Compound; Space group; Case; Functional; Volume per atom [Å³/atom]
GeSiCSn; P3m1; at 5 GPa; DFT (PBEsol); 17.5